First-principles data

B5AlP5As in P3m1, -3% uniaxial strain along [11-20] by vdW-DF-cx → theoretical band gap 0.00 eV
BeGa₂Te₄ in I-4, (001) plane strained biaxially by -1% by PET-OMat-S (machine-learned potential) → energy relative to the unstrained cell 1.147 meV/atom, mean in-plane stress, positive in tension -0.638 GPa
In₄Te₂SeS in R3m, (0001) plane strained biaxially by +2.25% by PET-OMat-S+D3(BJ) (machine-learned potential) → energy relative to the unstrained cell 5.924 meV/atom, mean in-plane stress, positive in tension 1.312 GPa
ScGeTe₄ in Cmc2₁, 1.5 GPa by r2SCAN+rVV10 → lattice constant a 3.912 Å, lattice constant b 15.63 Å, lattice constant c 11.13 Å, density 6.128 g/cm³, mean distance to the nearest neighbour 2.732 Å
Nb3CoNi2Si3 in P3m1, -1% biaxial strain in the (0001) plane by r²SCAN → lattice constant a 3.779 Å, lattice constant c 10.76 Å, density 6.728 g/cm³, mean distance to the nearest neighbour 2.358 Å, shortest distance from Co to its first shell of neighbours 2.306 Å, longest distance from Co to its first shell of neighbours 2.493 Å
Cs₂NaTa₃O₉ in P-3m1 by TASK → theoretical band gap 2.98 eV
MnFeGe in Pmmn by LDA → magnetocrystalline anisotropy per volume (positive for an easy axis) -0.627 MJ/m³, orbital moment of the most magnetic element 0.034 μB, Poisson's ratio (Hill average) 0.340, longitudinal speed of sound in a polycrystal 5.422 km/s, transverse speed of sound in a polycrystal 2.668 km/s, elastic Debye temperature 388.8 K
CIN in R3m, 4 GPa by r2SCAN+D3(BJ)-ATM+SOC → theoretical band gap 4.10 eV
ZrRuSi in Pnma by SOGGA → formation energy -1.00 eV/atom
C₁₃H₆F₃I₂N in P2₁2₁2₁, 2 GPa by LDA → mean electron effective mass 3.31 m_e
Ag₂ZnGeSe₃Te in Cm by sX-LDA → theoretical band gap 0.35 eV
WMoS3Se, sheet, +2% uniaxial strain in its plane, at right angles to a shortest lattice vector by optB86b-vdW → theoretical smallest direct gap 1.597 eV
Fe2Ni7 in P-31m by MACE-MPA-0 (machine-learned potential) → formation energy -0.02 eV/atom
In₂Au₄SbBi in Fmmm by rMS-RPBEl → density of states within about 0.4 eV of the Fermi level 0.374 states/eV per atom
SiC₂N₄ in Pn-3m, (111) plane strained biaxially by +2.4% by HSE06 → volume 20.4 Å³/atom
C₆H₁₀INO₂ in P-1 by HSE06+D3(BJ) → mean electron effective mass 3.45 m_e
Y₃ScGa₄O₁₂ in Pm, lattice fixed to that of Y₃ScAl₄O₁₂ by r2SCANh → theoretical smallest direct gap 6.659 eV
CsIBr₆ in C2/m by HSE06 (remark: doubtful: it relaxed to a cell whose proportions differ from the given one's by over 8%) → theoretical band gap 2.38 eV
La3Al4Ge2 in C2/m by r²SCAN → volume 24.3 Å³/atom
AuAgPd₂In₂ in P3m1 by PET-OMat-S (machine-learned potential) → lowest optical phonon at the zone centre (negative if imaginary) 54.14 cm⁻¹
BaGe₂O₃ in C2/c, 2 GPa by HSE06 → theoretical band gap 2.23 eV
cotunnite (lead chloride) in Pnma, +0.75% shear deformation between [010] and [100] by GGA-PBEsol → lowest optical phonon at the zone centre (negative if imaginary) 23.95 cm⁻¹, mean electronic relative permittivity 5.195, long-wavelength refractive index (mean over directions) 2.279; vs experiment: unstrained PbCl2 (Pnma): electronic permittivity 4.5 (square of refractive index), refractive index 2.199 (298 K)
Pb₄ZnS₂Se₃ in R-3m by HSE06 → mean electron effective mass 0.23 m_e
CH4N2S in P21212, at 0.5 GPa by r2SCAN+rVV10 → volume 10.1 Å³/atom
LuClAt₂ in R3m by HSE06+D3 → theoretical band gap 2.79 eV
PtNiGe₂ in Pm, (100) plane strained biaxially by +2.4% by r²SCAN → longest distance from Ge to its first shell of neighbours 3.002 Å, strain normal to the (100) plane -2.557 %
CuPS3 in P42/mnm by r²SCAN → volume 21.0 Å³/atom
VIr4Si5 in P3m1 by HSE06 → volume 15.3 Å³/atom
Sr₂TaO₄ in I4/mmm by MS2 → density of states within about 0.2 eV of the Fermi level 0.370 states/eV per atom
Zr₄CrN₅ in R-3m by r²SCAN → density 7.078 g/cm³, mean distance to the nearest neighbour 2.237 Å, lattice constant a 3.200 Å, mean distance from the Zr site to its 6 nearest neighbours 2.278 Å
orthorhombic PdSn by GGA-PBEsol → reflectance at 589 nm 60.69 %, refractive index at 589 nm 3.135, extinction coefficient at 589 nm 3.848, extinction coefficient at 193 nm 1.978
SbN9 in R-3, at 0.5 GPa by GW (G0W0@HSE06) → theoretical band gap 5.16 eV